NiTi2O2(PO4)2 in P21/c by r²SCAN+U → effective density of states in the valence band at 300 K 1e+20 cm⁻³, energy separation to the next valence band of the same spin 0.00 eV, energy separation between the spin-up and spin-down valence-band maxima 0.25 eV
C<sub>2</sub>H<sub>10</sub>N<sub>2</sub>O<sub>12</sub>S<sub>4</sub>Zn<sub>3</sub> in C2/c by r²SCAN+rVV10 → energy above the convex hull 151 meV/atom, cohesive energy E<sub>c</sub> 4.01 eV per atom, density 2.78 g cm⁻³
Hf2TaMn3 in P63/mmc by DFT-r2SCAN → modulus of rigidity 72.3 GPa, modulus of elasticity in tension 177 GPa, Poisson ratio (ν) 0.23, density 11.7 g cm⁻³, bulk modulus 106 GPa, universal anisotropy index (5G_V/G<sub>R</sub> + K<sub>V</sub>/K<sub>R</sub> − 6) 0.14
Zr<sub>6</sub>AuSb<sub>2</sub> in P-62m by DFT-r2SCAN → Zr-4d N(E<sub>F</sub>) per eV per Zr atom 0.79, Au-5d N(E<sub>F</sub>) per eV per Au atom 0.13, Sb-5s N(E<sub>F</sub>) per eV per Sb atom 0.007, Sb-5p N(E<sub>F</sub>) per eV per Sb atom 0.074